{"formula": "reconstructed F-terminated a-SiO2 surface", "case": "one impact of a neutral 25 eV Kr atom, incident along the normal, on a line that passes 0.56 Å from F 1.4 Å below the top and 0.92 Å from Si 2.3 Å below the top, slab at 0 K, depths below the host's highest atom, negative above it", "xc": "r2SCAN molecular dynamics", "remark": "the total energy wasn't well conserved; one trajectory, not a mean; a learned potential made the glass", "kinetic energy (KE) of the substrate atoms at a simulation time of 1.3 fs [eV]": 0.00, "kinetic energy (KE) of the substrate atoms at a simulation time of 9.8 fs [eV]": 0.00, "kinetic energy (KE) of the substrate atoms at a simulation time of 18.5 fs [eV]": 0.11, "kinetic energy (KE) of the substrate atoms at a simulation time of 28 fs [eV]": 3.78, "kinetic energy (KE) of the substrate atoms at a simulation time of 41.2 fs [eV]": 10.73, "kinetic energy (KE) of the substrate atoms at a simulation time of 57.6 fs [eV]": 10.77}
{"formula": "Si(111):H (1 H on each outermost Si)", "case": "one impact of a neutral 25 eV Ar atom, incident along the normal, aimed at a point 0.1 Å from the highest Si atom, on a line that passes 0.10 Å from H 1.5 Å above the top and 0.10 Å from Si at the top, slab at 0 K, depths below the host's highest atom, negative above it", "xc": "r2SCAN molecular dynamics", "remark": "one trajectory, not a mean", "kinetic energy (KE) of the substrate atoms at a simulation time of 35.1 fs [eV]": 6.47, "kinetic energy (KE) of the substrate atoms at a simulation time of 46.7 fs [eV]": 12.00, "kinetic energy (KE) of the substrate atoms at a simulation time of 112.8 fs [eV]": 4.30, "kinetic energy (KE) of the substrate atoms at a simulation time of 195.2 fs [eV]": 3.03, "kinetic energy (KE) of the substrate atoms at a simulation time of 273.1 fs [eV]": 2.24, "kinetic energy (KE) of the substrate atoms at a simulation time of 308.8 fs [eV]": 2.04}
{"formula": "hydroxylated monoclinic HfO2(001), with 7.6 bridging OH per nm², after adding 7.6 HF per nm²", "case": "one impact of a neutral 25 eV Ar atom, incident along the normal, on a line that passes 1.80 Å from H 0.1 Å above the top and 0.96 Å from F 0.9 Å below the top, slab at 0 K, depths below the host's highest atom, negative above it", "xc": "r2SCAN molecular dynamics", "remark": "the total energy wasn't well conserved; one trajectory, not a mean", "kinetic energy (KE) of the substrate atoms at a simulation time of 303.8 fs [eV]": 7.96}
{"formula": "GaN(0001), with three Cl for every four top Ga atoms", "case": "one impact of a neutral 25 eV Ar atom, incident along the normal, aimed at a point 0.1 Å from the highest Ga atom, on a line that passes 1.78 Å from Cl 1.8 Å above the top and 1.85 Å from Cl 1.8 Å above the top, slab at 0 K, depths below the host's highest atom, negative above it", "xc": "r2SCAN molecular dynamics", "remark": "the total energy wasn't well conserved; one trajectory, not a mean", "kinetic energy (KE) of the substrate atoms at a simulation time of 1.2 fs [eV]": 0.00, "kinetic energy (KE) of the substrate atoms at a simulation time of 7.1 fs [eV]": 0.00, "kinetic energy (KE) of the substrate atoms at a simulation time of 13 fs [eV]": 0.01, "kinetic energy (KE) of the substrate atoms at a simulation time of 19.2 fs [eV]": 0.19, "kinetic energy (KE) of the substrate atoms at a simulation time of 26.1 fs [eV]": 1.83, "kinetic energy (KE) of the substrate atoms at a simulation time of 34.1 fs [eV]": 5.56}
{"formula": "clean W(110)", "case": "one impact of a neutral 50 eV Ar atom, incident at 30° from the normal, on a line that passes 1.73 Å from W at the top and 0.96 Å from W at the top, slab at 0 K, depths below the host's highest atom, negative above it", "xc": "r2SCAN molecular dynamics", "remark": "one trajectory, not a mean", "kinetic energy (KE) of the substrate atoms at a simulation time of 135.5 fs [eV]": 8.59, "kinetic energy (KE) of the substrate atoms at a simulation time of 555.5 fs [eV]": 6.68}
{"formula": "rearranged configuration of F- and NH-bearing amorphous Si3N4", "case": "one impact of a neutral 25 eV Ne atom, incident along the normal, on a line that passes 1.77 Å from H 0.7 Å above the top and 1.30 Å from N at the top, slab at 0 K, depths below the host's highest atom, negative above it", "xc": "r2SCAN molecular dynamics", "remark": "one trajectory, not a mean; a learned potential made the glass", "kinetic energy (KE) of the substrate atoms at a simulation time of 0.8 fs [eV]": 0.00, "kinetic energy (KE) of the substrate atoms at a simulation time of 5 fs [eV]": 0.00, "kinetic energy (KE) of the substrate atoms at a simulation time of 9.3 fs [eV]": 0.02, "kinetic energy (KE) of the substrate atoms at a simulation time of 13.7 fs [eV]": 0.43, "kinetic energy (KE) of the substrate atoms at a simulation time of 18.6 fs [eV]": 2.43, "kinetic energy (KE) of the substrate atoms at a simulation time of 23.5 fs [eV]": 5.58}
{"formula": "(2×1)-O phase on Mo(110), with half a monolayer of O in threefold hollow sites", "case": "one impact of a neutral 50 eV Ar atom, incident at 30° from the normal, on a line that passes 0.18 Å from Mo at the top and 1.82 Å from O 1.1 Å above the top, slab at 0 K, depths below the host's highest atom, negative above it", "xc": "r2SCAN molecular dynamics", "remark": "one trajectory, not a mean", "kinetic energy (KE) of the substrate atoms at a simulation time of 0.8 fs [eV]": 0.00, "kinetic energy (KE) of the substrate atoms at a simulation time of 5 fs [eV]": 0.00, "kinetic energy (KE) of the substrate atoms at a simulation time of 9.2 fs [eV]": 0.00, "kinetic energy (KE) of the substrate atoms at a simulation time of 13.4 fs [eV]": 0.00, "kinetic energy (KE) of the substrate atoms at a simulation time of 17.6 fs [eV]": 0.02, "kinetic energy (KE) of the substrate atoms at a simulation time of 22.8 fs [eV]": 2.13}